CH3NC(CH3)NC adsorbed on Ni(111) | rev-vdW-DF2 | shortest C–Ni bond length between adsorbate and surface 1.89 Å | shortest N–Ni bond length between adsorbate and surface 1.94 Å | longest intra-adsorbate C-N bond length 1.46 Å | d(C–C) in the adsorbate 1.51 Å
CH2NCH2 on δ-Ni2Si(100), Ni-terminated, in the b < a < c axis setting | rev-vdW-DF2 | shortest C–Ni bond length between adsorbate and surface 2.07 Å | shortest N–Ni bond length between adsorbate and surface 1.92 Å | adsorbate C–H bond length 1.10 Å | longest intra-adsorbate C-N bond length 1.39 Å